{"formula": "LaRbO₂ (112̄0) surface", "sg": "R3̄m", "case": "5.6 Å thin film", "xc": "HSE06@PBE", "theoretical smallest direct gap [eV]": 2.706}
{"formula": "ZnHgCdTe₃", "sg": "P1", "xc": "DFT-PBEsol", "excess enthalpy over a mechanical mixture of Cc Cd₂ZnTe₃ and Cc Hg₂ZnTe₃ [meV per atom]": 1.574}
{"formula": "PtSn₂S₄Se₂", "case": "Sb replacing Se (Sb_Se) in a sheet, 1 of 6 replaced", "xc": "SevenNet-l3i5 (machine-learned potential)", "substitutional energy [eV]": 0.25}
{"formula": "diamond-cubic Ge (001) surface", "sg": "Fd3̄m", "case": "H-capped slab of thickness 18.7 Å", "xc": "rSCAN", "remark": "doubtful: it includes the strain energy of another functional's geometry", "γ (relative to bulk and molecular H₂) [J/m^2]": 0.565}